DFT results

Calculations on InGaPAs (space group R3m) with MS-B86bl (remark: doubtful: the gap is so narrow that the bands may be crossed or inverted) yield a calculated bandgap energy of 0.14 eV.
With SOGGA11, we obtain for GaAlNP (space group P3m1) (-1.5% uniaxial strain along [11-20]) a calculated bandgap energy of 0.00 eV.
With optPBE-vdW, we obtain for Au2ZnSiTe4 (space group I-4) a calculated bandgap energy of 0.00 eV.
Calculations on KNa2PO4 (space group I-42m) with HSE06 yield a calculated bandgap energy of 6.08 eV.
With DD-r2SCANH, we obtain for BaMg5P4 (space group P-3m1) (+0.75% uniaxial strain along [1-100]) a calculated bandgap energy of 1.77 eV.
Calculations on LaCu2BiO2S2 (space group P4mm) (on the lattice of LaCu2BiO2Se2) with HSE06 yield a calculated bandgap energy of 1.07 eV.
With AM05, we obtain for Al5PAsSb3 (space group R3m) a calculated bandgap energy of 0.34 eV.
Calculations on Cr2Mn3Al (space group P4/mmm) (+3% biaxial strain in the (001) plane, other dimensions held) with PBEsol yield a calculated bandgap energy of 0.00 eV.